DFT results

Compound, Theory, Work of separation per unit area [J/m2], Minimum atom–atom distance between film and substrate [Å], Interface dipole barrier [eV]
"cubic GeTe (100)/Ge (110) interface, lattice match 3", r2SCAN+rVV10, 1.21, 2.52, -0.601
SiGe (110)/hexagonal CuAlO₂ (10-10) interface, r2SCAN+rVV10, 1.03, 1.76, 0.651